compound; method; remark; log10 of an upper bound on the high-pressure rate constant in s⁻¹ (200 °C); log10 of an upper bound on the high-pressure rate constant in s⁻¹ (300 °C); log10 of an upper bound on the high-pressure rate constant in s⁻¹ (400 °C)
gas-phase reaction [InH2(OMe)]2 → 2 InH2(OMe); a collision-limit estimate on CCSD(T)//PBE0-D3(BJ); not checked against measurements; -4.2; -0.1; 2.7
gas-phase reaction Ge(SiH3)Cl3 → GeCl3 + SiH3; a collision-limit estimate on ωB97M(2)//PBE0-D3(BJ); not checked against measurements; -14.7; -8.9; -4.8
gas-phase reaction WOCl4(OH2) → WOCl4 + H2O; a collision-limit estimate on ωB97M(2)//PBE0-D3(BJ); not checked against measurements; 9.8; 10.9; 11.7
gas-phase reaction Al(NHMe)3 → Al(NHMe)2 + NHMe; a collision-limit estimate on ωB97M(2)//PBE0-D3(BJ); not checked against measurements; -26.0; -18.1; -12.5